compound, symmetry, case, theory, remark, result, experimental value
beta-Mn-type Mo₃Al₂C, -, "Hg_Al, 1/8 substitution", DFT-LDA, -, density of states within about 0.4 eV of the Fermi level 0.639 states/eV per atom, -
BaMnPtO₆, P312, "neutral Va_O, supercell of 27 atoms", DFT (PBEsol), -, calculated widest gap near the Fermi level 0.208 eV; calculated gap between filled and empty levels 0.000 eV, -
Cd₂Zn₃S₅, Cm, -, DFT (r2SCAN), -, volume 21.7 Å³/atom, -
SrSiAs₂, -, "(110) slab, ~10 Å thick, indexed on the ordered crystal's axes, outermost As replaced by Sb", DFT (PBEsol), -, electron affinity 3.51 eV, -
dinickel orthosilicate, Fd3̄m, "Zr_Ni, 1/16 substitution", r2SCAN+rVV10, -, net spin moment of the cell 28 μB; largest spin moment on one atom 1.672 μB, -
RhTeCl, -, "neutral Cl_Te in a sheet, supercell of 36 atoms", HISS, doubtful, ionization potential 5.56 eV, -
GaSi₃C₃N, Pm, -, DFT (r2SCAN), -, bulk modulus 221 GPa, -
Ti₃CrC₄, R3̄m, "Sc_Ti (site 2 of 2), 1/12 substitution", DFT (PBEsol), "doubtful: the cells may differ in a second way, such as a distortion that only some of them made, so their differences needn't come from the stated change", substitution energy 1.25 eV, -
Mg₅Bi, R32, -, DFT (r2SCAN), -, lattice constant a 5.566 Å; lattice constant c 16.00 Å; density 3.835 g/cm³; mean distance to the nearest neighbour 3.205 Å; shortest distance between two atoms 3.197 Å, -
La₂PdZnAs₂O₂, P4̄m2, -, optB88-vdW, -, density of states within about 0.4 eV of the Fermi level 0.396 states/eV per atom, -
Y₂Cu₃AlGa, Cm, -, PET-MAD-S 1.6 (machine-learned potential), -, transverse speed of sound in a polycrystal 2.403 km/s; elastic Debye temperature 304.8 K, -
BiSbSeTe₂, -, 2D sheet, DFT (PBEsol), doubtful, electron affinity 4.45 eV, -
GeHfO₃, R3m, -, EV93, doubtful, hole mass (harmonic mean over directions) 1.654 m_e, -
CaYPd4Al2, P-6m2, "(11-20) surface, 4.3 Å film", DFT (PBEsol), doubtful, density of states within about 0.2 eV of the Fermi level 0.591 states/eV per atom, -
FeNi2, P-62m, "(10-10) surface, 5.9 Å film", DFT (PBEsol), -, magnetic moment 1.37 μB/atom, -
Rb2TlFeO4, I-4, -, DFT (r2SCAN), not the ground state, magnetic moment 0.62 μB/atom, -
(110) Y₄ScAu₅ surface, P4/mmm, d_slab = 9.9 Å, HISS, doubtful: it includes the strain energy of another functional's geometry, surface energy 1.11 J/m2, -
TiWMn4, F-43m, "Mg substituting for Ti, 1 in 4", MACE-MPA-0 (machine-learned potential), -, substitution energy 1.39 eV, -
caesium uranyl chloride, C2/m, "neutral Va_Cs, supercell of 36 atoms", N12, -, net spin moment of the cell 0.995 μB; largest spin moment on one atom 0.067 μB, -
LaCu4P3, P4/mmm, "neutral P-on-Cu antisite, 32-atom cell", DFT (r2SCAN), -, mean outward shift of the defect site's first shell of neighbours -0.087 Å; largest shift of a host atom 0.252 Å, -
(001) WRh₂ surface, I4₁/amd, d_slab = 17.2 Å, DFT (r2SCAN), -, density of states within about 0.2 eV of the Fermi level 0.704 states/eV per atom, -
Ru2Cu7Al3, P3m1, "neutral Al-on-Ru antisite (next to 4 Al, 9 Cu and 1 Ru), 36-atom cell, from the pure elements", DFT (PBEsol), -, formation energy -1.17 eV, -
La₂AsSe, Pmmn, "Ge_As, 1/8 substitution", hybrid DFT (HSE06), -, substitution energy 1.52 eV, -
PbCl2-type calcium difluoride, -, "Ba_Ca, 6.25% Ba-doped", hybrid DFT (HSE06), -, calculated widest gap near the Fermi level 9.585 eV; calculated gap between filled and empty levels 9.585 eV, undoped CaF2 (Fm-3m): band gap = 12.1 eV (bulk)
(001) YScPd surface, Pnma, d_slab = 8.3 Å, WC, -, work function 2.11 eV, -
YRu2, P63/mmc, "(10-10) surface, 13.5 Å film", DFT (r2SCAN), -, mean distance to the nearest neighbour 2.677 Å; distance between the film's outermost nuclei 12.32 Å; shortest distance between two atoms 2.413 Å, -
(001) Hf₂Mo₂C₃ surface, C2/m, d_slab = 5.2 Å, hybrid DFT (HSE06), -, density of states within about 0.2 eV of the Fermi level 0.427 states/eV per atom, -
CoPd₉Cu₂, P4/mmm, -, r2SCAN+rVV10, not the ground state, density of states within about 0.4 eV of the Fermi level 0.902 states/eV per atom; spin polarisation near the Fermi level -19.94 %; largest spin moment on one atom 2.350 μB, -
Sc5Co4Pd, P4/mmm, "(110) surface, 6.5 Å film", DFT (r2SCAN), -, surface energy 1.83 J/m2, -
Sr₂Ir₃AuGa₄, C222, "Al_Ga (site 1 of 3), 1/12 substitution", DFT (PBEsol), -, density of states within about 0.4 eV of the Fermi level 0.460 states/eV per atom, -
(100) orthorhombic silver aluminium oxide surface, -, d_slab = 8.0 Å, r2SCAN+D3(BJ)-ATM, -, calculated band gap 1.15 eV, "bulk AgAlO2 (orthorhombic β, Pna21): band gap = 2.95 eV"
Mg₃Zn₃S₂Te₄, P1, "Cu_Mg (next to 2 S and 2 Te), 1/9 substitution", DFT (r2SCAN), -, net spin moment of the cell 1 μB; largest spin moment on one atom 0.233 μB, -